amorphous gallium-zinc oxide (1:5 Ga:Zn), O atom (bonded to 3 Zn; 3.26 Å from the defect) at an O vacancy holding one H (charge +1; as H on metal; the missing O was bonded to 4 Zn; nearest metals Zn at 1.7 Å, Zn at 2.1 Å, Zn at 2.7 Å, Zn at 2.7 Å and Ga at 3.2 Å) by r²SCAN (remark: such values missed their lab check; a learned potential made the glass) -> quadrupole coupling C_Q of ¹⁷O 4.50 MHz, field-gradient asymmetry η 0.18
amorphous In-Ga-Zn oxide (In:Ga:Zn = 2:1:3), O atom (bonded to 2 In and 1 Ga; 2.78 Å from the defect) at an O vacancy holding one H (charge +1; as H on metal; the missing O was bonded to 2 In, 1 Ga and 1 Zn; nearest metals In at 2.1 Å, In at 2.3 Å, Ga at 2.3 Å, Zn at 3.0 Å and Zn at 3.4 Å) by r²SCAN (remark: such values missed their lab check; a learned potential made the glass) -> quadrupole coupling C_Q of ¹⁷O 4.70 MHz, field-gradient asymmetry η 0.24
amorphous 1:4:1 indium-gallium-zinc oxide, O atom (of a hydroxyl; neighbours Ga at 1.86 Å (which has 4 O), Zn at 2.02 Å (5 O); H at 0.969 Å; 0.97 Å from the defect) at interstitial H (charge +1; as a hydroxyl; nearest metals Ga at 2.3 Å, Zn at 2.5 Å, Ga at 2.5 Å, Ga at 2.5 Å and Zn at 2.8 Å) by HSE06 on r2SCAN geometries (remark: such values missed their lab check; a learned potential made the glass) -> quadrupole coupling C_Q of ¹⁷O 7.43 MHz, field-gradient asymmetry η 0.76
amorphous 2:1:2 indium-gallium-zinc oxide, O atom (bonded to 1 In, 1 Ga and 2 Zn; 3.64 Å from the defect) at interstitial H (charge -1; as H on metal; nearest metals Ga at 1.7 Å, Ga at 1.8 Å, In at 2.7 Å, Zn at 3.0 Å and Ga at 3.3 Å) by r²SCAN (remark: such values missed their lab check; a learned potential made the glass; usually not the lowest form at this charge) -> quadrupole coupling C_Q of ¹⁷O 2.42 MHz, field-gradient asymmetry η 0.82
amorphous In-Zn oxide (In:Zn = 1:2), O atom (bonded to 1 In and 3 Zn; 3.69 Å from the defect) at an O vacancy holding two H (charge 0; as two H on metals; the missing O was bonded to 2 In and 2 Zn; nearest metals Zn at 1.9 Å, In at 2.1 Å, In at 2.2 Å, Zn at 3.0 Å and Zn at 3.3 Å) by HSE06 on r2SCAN geometries (remark: such values missed their lab check; a learned potential made the glass) -> quadrupole coupling C_Q of ¹⁷O -3.23 MHz
amorphous gallium-zinc oxide (1:2 Ga:Zn), O atom (bonded to 1 Ga and 2 Zn; 3.90 Å from the defect) at an O vacancy (charge 0; the missing O was bonded to 2 Ga and 1 Zn; nearest metals Ga at 1.6 Å, Ga at 1.6 Å, Zn at 2.9 Å, Zn at 3.4 Å and Zn at 3.4 Å) by LAK on r2SCAN geometries (remark: such values missed their lab check; a learned potential made the glass; includes a lasting rearrangement of the glass) -> quadrupole coupling C_Q of ¹⁷O 4.65 MHz
amorphous indium-gallium oxide (3:1 In:Ga), O atom (bonded to 4 In at 2.12 to 2.50 Å), defect-free quenched configuration #3 by LAK on r2SCAN geometries (remark: such values missed their lab check; a learned potential made the glass) -> quadrupole coupling C_Q of ¹⁷O 2.81 MHz
amorphous InGaZnO4 of low density (5.24 g/cm³), O atom (bonded to 2 In and 2 Ga at 1.89 to 2.63 Å), defect-free, quenched sample 4 by r²SCAN (remark: such values missed their lab check; a learned potential made the glass) -> quadrupole coupling C_Q of ¹⁷O 2.54 MHz, field-gradient asymmetry η 0.67
amorphous gallium-zinc oxide (5:1 Ga:Zn), O atom (bonded to 3 Ga; 3.89 Å from the defect) at interstitial H (charge +1; as a hydroxyl; nearest metals Ga at 2.3 Å, Ga at 2.4 Å, Zn at 2.4 Å, Ga at 2.7 Å and Ga at 2.8 Å) by LAK on r2SCAN geometries (remark: such values missed their lab check; a learned potential made the glass) -> quadrupole coupling C_Q of ¹⁷O 5.67 MHz
amorphous In$_2$O$_3$ (a-In$_2$O$_3$), O atom (bonded to 3 In at 2.09 to 2.13 Å), defect-free quenched configuration #2 by LAK on r2SCAN geometries (remark: such values missed their lab check; a learned potential made the glass) -> quadrupole coupling C_Q of ¹⁷O 4.30 MHz
amorphous 1:1:4 indium-gallium-zinc oxide, O atom (bonded to 1 Ga and 3 Zn; 3.16 Å from the defect) at an O vacancy (charge +2; the missing O was bonded to 2 Ga and 1 Zn; nearest metals Zn at 2.6 Å, Ga at 3.0 Å, Zn at 3.1 Å, Ga at 3.1 Å and In at 3.1 Å) by HSE06 on r2SCAN geometries (remark: such values missed their lab check; a learned potential made the glass; includes a lasting rearrangement of the glass) -> quadrupole coupling C_Q of ¹⁷O -3.99 MHz
amorphous 2:2:1 indium-gallium-zinc oxide, O atom (bonded to 1 In, 1 Ga and 1 Zn at 1.88 to 2.04 Å), defect-free quenched configuration #6 by HSE06 on r2SCAN geometries (remark: such values missed their lab check; a learned potential made the glass) -> quadrupole coupling C_Q of ¹⁷O 5.31 MHz
amorphous indium-zinc oxide (1:3 In:Zn), O atom (bonded to 1 In and 2 Zn; 2.54 Å from the defect) at interstitial H (charge -1; as H on metal; nearest metals Zn at 1.8 Å, Zn at 1.9 Å, In at 2.1 Å, Zn at 2.9 Å and Zn at 3.0 Å) by LAK on r2SCAN geometries (remark: such values missed their lab check; a learned potential made the glass; usually not the lowest form at this charge) -> quadrupole coupling C_Q of ¹⁷O 5.02 MHz
amorphous indium-zinc oxide (1:1 In:Zn), O atom (bonded to 4 In; 3.87 Å from the defect) at an O vacancy (charge 0; the missing O was bonded to 3 In; nearest metals In at 1.8 Å, In at 1.9 Å, In at 2.7 Å, Zn at 3.0 Å and Zn at 3.3 Å) by r²SCAN (remark: such values missed their lab check; a learned potential made the glass) -> quadrupole coupling C_Q of ¹⁷O 1.19 MHz, field-gradient asymmetry η 0.60
amorphous 3:1:2 indium-gallium-zinc oxide, O atom (bonded to 2 In and 2 Zn; 3.41 Å from the defect) at interstitial H (charge -1; as a hydroxyl; nearest metals Zn at 2.5 Å, Ga at 2.9 Å, In at 2.9 Å, Ga at 2.9 Å and In at 3.0 Å) by LAK on r2SCAN geometries (remark: such values missed their lab check; a learned potential made the glass; it may ionize in a larger cell; metals trap two of the electrons, and in HSE06 such forms are almost never as stable as charge +1; the sign means little, as η is near 1) -> quadrupole coupling C_Q of ¹⁷O -1.30 MHz
amorphous 4:1:1 indium-gallium-zinc oxide, O atom (bonded to 3 In and 1 Zn; 3.00 Å from the defect) at an O vacancy (charge +2; the missing O was bonded to 3 In and 1 Ga; nearest metals Ga at 2.1 Å, In at 2.5 Å, In at 2.5 Å, In at 2.6 Å and Zn at 2.8 Å) by HSE06 on r2SCAN geometries (remark: such values missed their lab check; a learned potential made the glass) -> quadrupole coupling C_Q of ¹⁷O 3.11 MHz